[one-shot HSE06 on r2SCAN+rVV10 orbitals and geometries] freestanding (011)-oriented antipolar Pbca HfO2 thin film with a thickness of 8 cation layers, hkl in the 10.0 × 5.2 × 5.0 Å cell setting, 3 H2O/72 Å² adsorbed on each face (remark: not checked against measurements; sensitive to the arrangement of H; the k-mesh can miss a band edge): depth of the bulk conduction band minimum below the mean vacuum level of the two faces = 1.58 eV
[HSE06 on r2SCAN+rVV10 geometries] freestanding ZrO2 membrane with (100) faces and 6 cation layers, derived from the monoclinic P21/c polymorph, 1 HF adsorbed on each surface per 28 Å² cell (remark: not checked against measurements; sensitive to the arrangement of H; the k-mesh can miss a band edge): depth of the bulk conduction band minimum below the mean vacuum level of the two faces = 3.79 eV
[r2SCAN+rVV10] a free-standing (011) film of 8 cation layers cut from polar orthorhombic (Pca21) Hf0.5Zr0.5O2, polar axis c, Hf and Zr in alternate planes, with 3 HF taken up on each face per 37 Å² cell (remark: not checked against measurements; sensitive to the arrangement of H; the k-mesh can miss a band edge): electron affinity χ of the positively poled surface, referenced to the bulk conduction band minimum = 2.28 eV, χ (bulk CBM, P⁻ surface) = 3.87 eV
[r2SCAN+rVV10] unsupported (0001) slab of corundum-type α-Al2O3 (space group R-3c) containing 8 cation layers, indices based on a 4.8 × 4.8 × 13.0 Å unit cell, +2% in-plane biaxial strain, no adsorbates (remark: not checked against measurements; the k-mesh can miss a band edge): depth of the bulk conduction band minimum below the mean vacuum level of the two faces = 0.39 eV
[one-shot HSE06 on r2SCAN+rVV10 orbitals and geometries] unsupported w-ZnO(0001) film (P6_3mc, 2 cation layers), (2×2) cell, OH⁻(ads) on the (+) face, H⁺(ads) on the (−) face, 2 of each per 36 Å² (remark: not checked against measurements; sensitive to the arrangement of H; the k-mesh can miss a band edge): electron affinity χ of the positively poled surface, referenced to the bulk conduction band minimum = 2.73 eV, χ (bulk CBM, P⁻ surface) = 3.71 eV